First-principles data

- InAu2Zr3 (P4/mmm): r2SCAN meta-GGA atomic volume 20 Å3/atom